Simulation summary

Q: What does HSE06 ΔSCF on r2SCAN+rVV10 geometries give for a surface Hf atom (bonded to 6 O, and to O of the adsorbate; 1.8 Å below the adsorbate-free surface's top heavy atom) beside intact adsorbed HCOOH on hydroxylated (-111) surface of monoclinic HfO2 with 2.3 terminal and 2.3 bridging OH groups per nm² (adsorbed at an areal density of 0.76/nm²) (remark: its lab check passed, but had no case like this; its calibration, in a metal, may not carry over; at best metastable, as a reacted form is lower; less sure for a transition metal in a compound)?
A: The Hf 4f7/2 XPS peak position on a binding-energy scale zeroed at the adsorbate-free surface's vacuum level and calibrated with one measured line is 21.55 eV.

Q: What does HSE06 ΔSCF on r2SCAN+rVV10 geometries give for a Hf atom (in C13H17Hf; bonded to 11 C, and to O of the surface) of the adsorbed product of the step O-H* + Hf(MeCp)2Me(OMe) → O-Hf(MeCp)2Me* + MeOH on α-cristobalite SiO2(101) with 4.9 single silanols per nm² (coverage 0.61 per nm²) (remark: its lab check passed, but had no case like this; its calibration, in a metal, may not carry over; the product may have lower forms; less sure for a transition metal in a compound)?
A: The Hf 4f7/2 XPS peak position on a binding-energy scale zeroed at the adsorbate-free surface's vacuum level and calibrated with one measured line is 21.20 eV.